DFT results

With r2SCAN+rVV10, we obtain for the etch step F(g) → F (on its neighbour Si), with none of the surface's bonds parted (the first reaction of F• near the Ge-Si back bond of (*Si)2(*SiF)GeF) on Si0.5Ge0.5(100)-(2×1), with one F on each dimer atom (at a site where one Si atom starts bonded to Si at 2.35, Ge at 2.39, Ge at 2.40, Ge at 2.40 Å, 1.22 nm² cell) (remark: its electronic state is in doubt; one random arrangement of the alloy) a bond length of the newly formed Si–F bond in the product state of 1.64 Å. Calculations on gaseous SnMeF (name: fluoro(methyl)tin) with ωB97M-V without VV10//ωB97X-D3(BJ) yield a molecular dipole moment of 2.82 D. With DFT-HSE06, we obtain for interstitial hydrogen in amorphous InGaZnO₄ quenched at 3 K/ps (168-atom cell, configuration 7) (remark: a learned potential made the glass; the activation energy is too high, to judge by measurements) a percolation barrier for migration, referenced to the deepest site, charge +1 of 1.15 eV. Calculations on interstitial Mo in alpha-Al2O3 [R-3c] (in its lowest form at each charge) with DFT-HSE06 (remark: the supercell may bias an open shell's anisotropy; not checked against measurements) yield a lowest eigenvalue of the elastic dipole tensor in charge state +2, with the Fermi level at the VBM (positive for lattice expansion) of 23.6 eV, a middle of the three eigenvalues of the elastic dipole P, charge state q = +2, Fermi level pinned at the VBM, P > 0 for expansion of 23.6 eV and a largest principal value of the elastic dipole tensor in charge state +2 with the Fermi level at the VBM (positive for lattice expansion) of 44.8 eV. With HSE06 ΔSCF on r2SCAN+rVV10 geometries, we obtain for an O atom (in C5H7O2; bonded to C, and to Si of the surface; accepting an H bond from N; one of 2 alike) of reacted acetylacetone (enol) (split into C5H7O2 (on N and Si) and H (on N)) on clean (0001) surface of β-Si₃N₄ (surface coverage 0.67 nm⁻²) (remark: its lab check passed, but had no case like this; the surface is metastable, as it has a lower form; other products may be lower) an O 1s BE (vs. E_vac of the adsorbate-free surface, one-point calibration to experiment) of 537.19 eV. With r2SCAN ΔSCF on r2SCAN+rVV10 geometries, we obtain for an O atom (in C2H3O2; bonded to C) of reacted acetic acid (split into C2H3O2 (on Si) and H (on O)) on dried amorphous SiO2, with strained, exposed Si and 1.4 free OH per nm² (coverage 0.69 per nm²) (remark: not checked against measurements; one small patch, and a learned potential made the glass; the surface is metastable, as it has a lower form; other products may be lower) an EB(O 1s) − EB(O 1s, O bonded to C in AcOH gas) of -0.04 eV, an O 1s BE shift, initial-state part (reference: O bonded to C in gas-phase AcOH) of 0.93 eV and a final-state term of ΔBE(O 1s) vs. gas-phase AcOH (reference O bonded to C) of -0.97 eV. With RPBE on r2SCAN geometries, we obtain for slip by [001] on (100) in W [Im-3m] (remark: not checked against measurements) a γ_usf with in-plane atomic positions held fixed and relaxation along the plane normal of 3578 mJ/m². With r2SCAN+rVV10//rev-vdW-DF2, we obtain for the reaction Ir(EtCp)(cod)* → Ir(cyclo[C(CHCH3)CHCHCHCH])(cod)* + H* on Ir(111) precovered with 1.2 (EtCp) per nm² (1.61 nm² cell, cod: 1,5-cyclooctadiene) (remark: the same calculation in rev-vdW-DF2 missed its lab check on clean surfaces' barriers; the barrier may be too high, as the path starts above the reactants' lowest state; it binds differently on the clean surface) an ETS(covered) − ETS(clean), both relative to the gas phase of 0.44 eV.